Computed values

## perovskite ScRhO₃
DFT (r2SCAN) results
electron band mass: 2.40 m0

## Ni5Cr(PO4)6 (space group R3)
r2SCAN+U results
electron band mass: 16.00 m0

## trigonal Cs₃Ag(SeO₄)₂ (space group P-3m1, #164)
DFT (r2SCAN) results
electron band mass: 0.52 m0

## Nd2MoTe3O12 (space group Pnma)
r2SCAN+rVV10 results
electron band mass: 1.90 m0

## triclinic C₁₂H₁₄Br₂N₂O₄Zn (space group P-1, #2)
r2SCAN+rVV10 results
electron band mass: 28.00 m0

## monoclinic Na₂PuGeTe₄ (space group P2/m, #10)
r2SCAN+rVV10 results
electron band mass: 7.80 m0

## kingite (Al₃(PO₄)₂F₃·7H₂O)
r2SCAN+rVV10 results
electron band mass: 0.56 m0

## cubic RaSrCaMoO₆ (space group F-43m, #216)
DFT (r2SCAN) results
electron band mass: 0.95 m0

## triclinic Ag₂W₂O₇ (silver tungsten oxide) (space group P-1, #2)
DFT (r2SCAN) results
electron band mass: 1.10 m0

## SrGeO2S (space group Cmcm)
DFT (r2SCAN) results
electron band mass: 0.43 m0

## ScIn2F5 (space group C2/c)
DFT (r2SCAN) results
electron band mass: 0.55 m0

## triclinic AgBrF₃ (space group P1, #1)
r2SCAN+rVV10 results
electron band mass: 2.30 m0